Calculated properties

According to r2SCAN meta-GGA, the lanthanum scandium silver oxide La₂ScAgO (space group P4/mmm, #123) has a states at the Fermi level of 0.90 per eV per atom.
At the r2SCAN meta-GGA level, Pd2Cu13 (space group P-1) shows a states at the Fermi level of 0.32 per eV per atom.
According to r2SCAN meta-GGA, the Sc-Hf-Ag compound ScHfAg₆ (space group Pmm2, #25) has a states at the Fermi level of 0.45 per eV per atom.
According to r2SCAN meta-GGA, the Pt-Cu-Au compound Pt₂CuAu (space group C2/m, #12) has a states at the Fermi level of 0.44 per eV per atom.
At the r2SCAN meta-GGA level, the Ca-La-Rh-In compound CaLaRh₂In₄ (space group Amm2, #38) shows a states at the Fermi level of 0.40 per eV per atom.
At the r2SCAN+U level, the actinium molybdenum oxide Ac₅Mo₂O₁₂ (space group C2/m, #12) shows a states at the Fermi level of 0.063 per eV per atom.
According to r2SCAN meta-GGA, the calcium palladium phosphide CaPdP (space group Pmc2₁, #26) has a states at the Fermi level of 0.036 per eV per atom.
At the r2SCAN meta-GGA level, AlZn₂PdRh₂Zr₃ (space group Amm2, #38) shows a states at the Fermi level of 0.74 per eV per atom.